First-principles data

- Ir(CH2CHCH2)3* → Ir(CH2CHCH2)2* + CH2CHCH2* on CO-precovered Ir(111) (5.6 CO/nm²), supercell area of 1.61 nm²: harmonic transition-state theory on rev-vdW-DF2 (remark: this method missed its lab check on clean surfaces' barriers; the barrier may be too high, as the path starts above the reactants' lowest state; no saddle was found on the path; may be too fast, as any rise to the separated fragments isn't counted) log10 of the forward rate coefficient in s⁻¹ at 200 °C 7.2, log10 of the forward rate coefficient in s⁻¹ at 300 °C 8.4, log10 of the forward rate coefficient in s⁻¹ at 400 °C 9.2
- hydroxylated m-HfO2(001) with 7.6 bridging OH/nm², band of the bend of OH bonded to two Hf (the 2nd highest in wavenumber of 3 such; 3 modes per cell) at the reacting site before the step O-H* + MoO2Cl2 → O-MoO2Cl* + HCl, 1.1 nm² surface cell: r2SCAN+rVV10 (remark: such values missed their lab check in r2SCAN+rVV10) ν̃_harm of the band's lowest-wavenumber component 717 cm^-1, harmonic vibrational frequency of the band's highest mode 729 cm^-1
- wurtzite AlN (space group P63mc, no. 186), substitutional Ru impurity at the Al site (RuAl), charge -2, spin 3/2, about C3v symmetry, nucleus: Al with 4 N at 1.88 to 1.89 Å, 5.23 Å from the atom with the most spin: DD-PBE0 on HSE06 geometries (remark: the isotropic part lacks core polarization) isotropic component of the aluminum-27 hyperfine interaction 2.18 MHz, axial part b of the aluminum-27 hyperfine interaction (A∥ = A_iso + 2b) 0.26 MHz
- adsorbed Cr monomer at a type-B step (triangular microfacet) on Pt(111): PBEsol (remark: the same calculation in r2SCAN+rVV10 missed its lab check on metal adatoms) energy change on adsorbing a free atom at the step's foot (negative if bound) -4.593 eV
- monoclinic (P21/c) Hf0.5Zr0.5O2 with Y on 6.25% of cation sites and Cl on 3.12% of anion sites, fully relaxed Hf15Zr15Y2O62Cl2 supercell, one special quasi-random structure: r²SCAN (remark: not checked against measurements) average high-frequency dielectric constant ε_∞ 4.73
- monoclinic Ga2O3, Li-N pair (LiGa–NO), charge 0, spin 1/2, on the O site with 3 Ga at a mean 1.91 Å and the Ga site with 6 O at a mean 2.00 Å, about C1 symmetry, nucleus: Ga with 5 O at 1.94 to 2.03 Å and 1 N at 2.11 Å, 2.11 Å from the atom with the most spin: DD-PBE0 on HSE06 geometries (remark: the isotropic part lacks core polarization) isotropic hyperfine parameter a(⁶⁹Ga) -56.6 MHz, Ga-69 dipolar hyperfine constant A_dip (A∥ = A_iso + 2A_dip) 1.21 MHz
- (0001) surface of β-Si3N4 bearing 6.0 NH2 and 6.0 NH per square nanometer, band of the Si-N stretch of NH2 bonded to Si (2 modes per cell) at the reacting site before the step N-H* + SiMe3Cl → N-SiMe2Cl* + CH4, 1.5 nm² surface cell: r2SCAN+rVV10 mean internuclear distance r of the bonds taking part in the stretch 1.728 Å, Cartesian IFC between the bonded atoms in the bond direction 20.2 eV/Å²
- amorphous In-Ga-O with In:Ga = 1:1, Ga atom (bonded to 4 O at 1.83 to 1.92 Å) (the higher in coupling of 2 such), defect-free, melt-quenched sample 7: HSE06 on r2SCAN geometries (remark: such values missed their lab check; a learned potential made the glass; the sign means little, as η is near 1) C_Q(⁷¹Ga) 17.2 MHz
- amorphous Ga-Zn-O with Ga:Zn = 5:1, O atom (bonded to 2 Ga and 2 Zn; 2.96 Å from the defect) at an O vacancy (charge +2; the missing O was bonded to 3 Ga; nearest metals Ga at 2.0 Å, Ga at 2.2 Å, Ga at 2.2 Å, Ga at 3.1 Å and Ga at 3.6 Å): r²SCAN (remark: not checked against measurements; a learned potential made the glass; without the cell's charged background, about 0.2 eV higher per unit of positive charge; with the core hole its sign may differ) initial-state O 1s core-level binding energy shift relative to the O average in the defect-free film 0.73 eV, initial-state O 1s core-level binding energy shift relative to the same atom in the defect-free structure 0.37 eV
- In-Ga-Zn oxide (amorphous, 1:4:1 metal atomic ratio), O atom (bonded to 1 In and 3 Ga; 2.93 Å from the defect) at an O vacancy holding one H (charge +1; as H on metal; the missing O was bonded to 1 In and 2 Ga; nearest metals Ga at 2.1 Å, In at 2.5 Å, Ga at 2.6 Å, Ga at 3.2 Å and Ga at 3.4 Å): HSE06 on r2SCAN geometries (remark: such values missed their lab check; a learned potential made the glass) electric quadrupole coupling constant C_Q of the O-17 nucleus 3.09 MHz
- hexagonal La2O3 (space group P-3m1, no. 164), substitutional F impurity at the O site (FO), 6-coordinate O site, mean O–La bond length 2.73 Å, spin-only moments 0 μB (charge +1) and 1 μB (charge 0): HSE06 ΔQ (+1/0) 2.66 amu^½ Å, maximum atomic displacement between charge states +1 and 0 0.09 Å
- N on Si's site with added H near the interface of nitrided SiO2 on Si(001), in the silicon, 4.2 Å away from interface 1: HSE06 (remark: one site in one model; not checked against measurements) passivation reaction energy referenced to molecular H2 (E_F at Si mid-gap, negative = exothermic) -0.92 eV
- bare (0001) surface of α-quartz SiO2, closed by siloxane bridges, one impact of a neutral 50 eV Ar atom, incident along the normal, aimed at a point 0.1 Å from the highest Si atom, on a line that passes 1.57 Å from O at the top and 1.51 Å from O 0.1 Å below the top, slab at 0 K: r2SCAN+rVV10 on r2SCAN geometries (remark: not checked against measurements; one trajectory, not a mean) residual energy change ΔE (relaxed slab and departed species at rest minus unperturbed slab and free projectile) 4.02 eV
- α-Al2O3, C-Zn pair (CAl–ZnAl), charge +2, spin 1, about C1 symmetry, nucleus: Zn with 5 O at 1.92 to 2.12 Å, part of the defect, 1.96 Å from the atom with the most spin: HSE06 (remark: the isotropic part lacks core polarization) isotropic hyperfine coupling constant of ⁶⁷Zn -8.72 MHz, ⁶⁷Zn dipolar hyperfine coupling T (A∥ = a_iso + 2T) 1.71 MHz
- amorphous In-Zn-O with In:Zn = 1:2, Zn atom (bonded to 4 O; 3.31 Å from the defect) at an O vacancy with one H 2.9 Å away (charge -1; as H on metal; the missing O was bonded to 1 In and 3 Zn; the metals nearest to the vacant site are Zn at 1.5 Å, Zn at 1.6 Å, Zn at 1.9 Å, In at 2.7 Å and In at 2.9 Å): LAK on r2SCAN geometries (remark: such values missed their lab check; a learned potential made the glass; metals trap two of the electrons, and in HSE06 such forms are almost never as stable as charge +1) electric quadrupole interaction constant C_Q(⁶⁷Zn) 22.5 MHz
- Ge-Si bond oxidation in an aqueous medium with ClO⁻ as the oxidant (SiGe represented by a Ge(SiH3)3-SiH3 cluster), microsolvated by 3 additional H2O, c(etchant) = 1 mol/L, oxidation in multiple steps: LC-ωPBE-D3(BJ)/SMD//B3LYP-D4 (remark: this method missed its lab check) Gibbs energy change ΔG for forming the prereaction complex from the separated reactants at 25 °C 42.5 kJ/mol, Gibbs free energy of the first transition state (Si-O bond formation) relative to the separated reactants at 25 °C 54.8 kJ/mol, ΔG(INT) vs. separated reactants (bond intact, 25 °C) 49.5 kJ/mol, Gibbs energy of the second transition state relative to the separated reactants (Ge-O forms, Ge-Si breaks and O-Cl breaks, 25 °C) 70.2 kJ/mol, ΔG of the product complex vs. separated reactants (25 °C) -350.2 kJ/mol
- clean Ta(110), ordered monolayer of the carboxylic acid C7H5F9O2 (R-COOH → RCOO* + ½ H2, R = 1H,1H,2H,2H-perfluorohexyl), 3.26 molecules/nm², 1 per cell: rev-vdW-DF2 (remark: a carboxylate has bent over, and binds through its carbon too) N_gauche in the tails 0 per cell, average number of molecule–surface bonds 7 per molecule, mean bond length between adsorbate O and surface Ta 2.13 Å, mean bond length between adsorbate C and surface Ta 2.60 Å
- β-ZrF4(100) decorated with a single ZrF4 unit, ligand transfer F* + SiCl4 → Cl* + SiFCl3, which hands Cl to the added Zr atom (originally bonded to 6 F; already with 1 Cl in place of as many F), 1.54 nm² supercell: r2SCAN+rVV10 r(Cl–Zr) for the newly formed bond, product 2.34 Å
- clean W(110), C atom (bonded to 2 H, N and C; one of 3 alike) of intact adsorbed NEt3, surface concentration Γ = 0.88 nm⁻²: r2SCAN on r2SCAN+rVV10 geometries ground-state q_Bader(C) 0.31 e, Bader charge on core-ionised C, counting the hole's positive charge -0.77 e, core-hole-induced increase in the adsorbate's Bader electron count (overestimates CT) 0.41, max–min spread in initial-state C 1s chemical shifts among like atoms 0.14 eV
- gas-phase dissociative electron attachment e⁻ + MnCp(CO)(CNMe) → MnCp(CNMe)⁻ + CO, CNMe: methyl isocyanide: PBE0-D3(BJ)//ωB97X-D3(BJ) (remark: not checked against measurements; a ground state's spin is unsure) thermochemical threshold E_th(0 K) 0.71 eV
- product complex (PC) for the ligand exchange Ga(C2H5)F2(g) + Zn(C2H5)2(g) → Ga(C2H5)2F(g) + Zn(C2H5)F(g), S = 0: PBE0-D3(BJ)//ωB97X-D3(BJ) (remark: not checked against measurements) enthalpy at 298 K with respect to the infinitely separated reactants -160.3 kJ/mol
- AlNi (space group Pm-3m, no. 221), vacancy-mediated migration of Y, from substitutional Y on the Ni sublattice plus an Ni vacancy, the most stable pair having Y on an Al site: PBEsol on r2SCAN geometries (remark: not checked against measurements; may not be converged with the cell's size; the host rearranges differently round the pair and the lone vacancy) E_b(solute–vacancy), with E_b > 0 for attraction 0.49 eV
- ordered Hf0.5Zr0.5O2 (space group Pc, no. 7), La-N pair (LaHf–NO), polar orthorhombic phase, Hf and Zr in alternate (001) planes, charge 0, at a 4-fold site of O, C1 symmetry, local vibrational mode: the only one, mainly a stretch of O-N: RPBE at r2SCAN's lattice (remark: its lab check passed, but had no case like this; may lie within the host's longitudinal optical band) mode frequency (harmonic) 793 cm^-1
- clean Ti(0001), ordered monolayer of the amine C4H11N (R-NH2 → RNH2*, R = butyl): optB88-vdW on rev-vdW-DF2 geometries (remark: not checked against measurements; r2SCAN+rVV10's magnetism here may be an artefact; a small difference, which magnifies errors; at one density or more, without spin, though the layer may be magnetic) reaction energy per additional molecule as coverage goes from 3.85 to 4.49 nm⁻² (negative if favourable) -1.3 eV, reaction energy per additional molecule as coverage goes from 4.49 to 5.39 nm⁻² (negative if favourable) -0.9 eV
- (CH3)2NNH2* → CH3N(CH2)NH2* + H* step on the (0001) facet of Ru precovered with 2.9 TMM per nm², 1.02 nm² cell, tmm: trimethylenemethane: optB88-vdW//rev-vdW-DF2 (remark: the same calculation in rev-vdW-DF2 missed its lab check on clean surfaces' barriers; the barrier may be too high, as the path starts above the reactants' lowest state) activation energy (E_a) relative to the adsorbed reactant state 1.21 eV, apparent activation barrier, referenced to the gas-phase reactant 0.63 eV, E_TS(covered) − E_TS(clean), both relative to the gas phase 1.78 eV
- [NiF4(H2O)2]⁻ in aqueous solution, octahedral structure, 2S + 1 = 2: ωB97M-V/SMD//B3LYP-D4 with no outer waters HOMO level -10.985 eV, E(LUMO) (may correspond to a diffuse state) -1.691 eV, Gibbs energy of solvation in a continuum solvent -337.0 kJ/mol, molecular dipole moment referenced to the center of mass 4.39 D
- splitting of surface-bound H2O into surface-bound OH and one hydrogen adatom on rhodium (211) precovered with methylcyclopentadienyl at an areal density of 1.7 nm⁻², supercell area of 1.78 nm²: harmonic transition-state theory on rev-vdW-DF2 (remark: this method missed its lab check on clean surfaces' barriers; the layer has a lower arrangement that the search missed; counts from the reactant's rearranged layer) log10 of the reverse rate constant in s⁻¹ at 300 °C, per site at unit coverages 2.2
- clean GaAs(110) surface after addition of 1.5 Cl/nm², recoil ejection of GaCl from the surface, 1.35 nm² cell, 0 K, one simulation of a 5.022 eV kick along the outward normal to the whole GaCl unit, which is anchored by 3 Ga-As bonds and whose Ga sits 1.79 Å below the top atom: r2SCAN molecular dynamics force pulling the GaCl fragment back toward the surface at 292.51 fs 0.13 eV/Å
- an adatom of Ca on free-standing monolayer 2H-WS2: dielectric-dependent range-separated hybrid r2SCAN (remark: a shallow level, mostly set by the cell's size; depends on the cell's size; such values missed their lab check) (+1/0) thermodynamic transition level above the valence band edge 2.10 eV, (+1/0) thermodynamic transition level below the conduction band edge 0.83 eV, position of the +1/0 defect transition level relative to E_vac -4.33 eV
- monoclinic ZrO2 (space group P21/c, no. 14), substitutional Cr impurity at the Zr site (CrZr), charge 0, spin 1, about C1 symmetry, nucleus: Zr with 7 O at 2.06 to 2.28 Å, 3.27 Å from the atom with the most spin: r2SCAN on HSE06 geometries (remark: not checked against measurements) ⁹¹Zr nuclear quadrupole coupling constant (NQCC) -25.5 MHz
- restructured C54 TiSi2(001) with 15.3 S nm⁻² adsorbed on the initially bare surface, removal of one surface atom as SiS(g), 1.57 nm² supercell: rev-vdW-DF2//r2SCAN+rVV10 (remark: not checked against measurements; a rebuilt layer, which a real surface needn't reach; an upper bound) E_rem, lowest value among the sites found, any ligands sourced from the surface 2.98 eV
- single Al adatom at an A-type step on Al(111) with Bi in every other edge site: transition-state theory on RPBE with r2SCAN+rVV10's prefactor (remark: the same calculation in r2SCAN+rVV10 missed its lab check on barriers; the adatom is metastable, as it's lower once it enters or rearranges the surface; the added element's arrangement is assumed; the prefactor is assumed, and may be tenfold off; only a scale, as the barrier is under 3 kT) Γ_ex per path for step descent at 25 °C 1.6e+12 s⁻¹, Γ_ex per path for step descent at 100 °C 1.9e+12 s⁻¹, Γ_ex per path for step descent at 250 °C 2.3e+12 s⁻¹, Γ_ex per path for step descent at 400 °C 2.6e+12 s⁻¹